Calculated properties

## MgCoO3 (space group No. 2)
r²SCAN+U results
density: 4.65 g/cm³
energy above competing phases: 97 meV/atom

## Na2W2O7 (space group Cmc21)
DD-r²SCANH with spin-orbit coupling results
calculated band gap: 4.36 eV

## Cs3BiSe4 (space group Pnma)
r²SCAN+rVV10 results
energy of formation: -0.96 eV/atom

## Co3RuPd2 (space group P4/mmm)
r2SCAN results
shear modulus: 88 GPa
Young's modulus: 230 GPa

## Na2Si2O3Se2 (space group No. 5)
r2SCAN results
calculated least direct gap: 4.04 eV

## PtMoO4 (space group No. 15)
r²SCAN+U results
net moment: 0.00 μB/atom

## BaSr3In2O6Cl2 (space group No. 113)
r²SCAN+rVV10 results
shear modulus: 41 GPa
Young's modulus: 106 GPa

## Sc2W3O12 (space group P213)
HSE06 results
calculated least direct gap: 5.92 eV